DFT results

Cu2MgSnTe4 (I-42m) by r²SCAN with spin-orbit coupling => r2SCAN+SOC band gap 0.21 eV